First-principles data

We ran r²SCAN on an In atom (bonded to 6 O; 2.60 Å from the defect) at interstitial H (charge +1; as a hydroxyl; nearest metals Zn at 2.3 Å, Zn at 2.3 Å, Zn at 2.5 Å, In at 2.6 Å and Ga at 2.9 Å) in amorphous InGaZnO4 (remark: not checked against measurements; a learned potential made the glass; without the cell's charged background, about 0.2 eV higher per unit of positive charge; with the core hole its sign may differ) and found that its initial-state In 1s binding-energy shift (relative to its element's mean in the defect-free film) is -0.12 eV and its initial-state In 1s binding-energy shift (relative to the same atom without the defect) is 0.24 eV.